CeNpS3 (No. 62) was studied in r2SCAN meta-GGA, where its magnetic moment equals 0.0 Bohr magnetons per atom.
Within r2SCAN meta-GGA, D03 LaMg3 is found to have a stiffness coefficient c11 of 63.6 GPa, a stiffness coefficient c12 of 26.0 GPa and a stiffness coefficient c44 of 38.8 GPa.